Q: What does r2SCAN shifted to the HSE06 gap give for ZrUPbO$_6$ (P$\bar{3}$1c)?
A: The refractive index at 589 nm (across c) is 2.25 and the refractive index at 589 nm (along c) is 2.10.

Task: estimate the r2SCAN+U result for Ni(NO3)2 (Pa-3).
Answer: electron effective mass 23.00 electron masses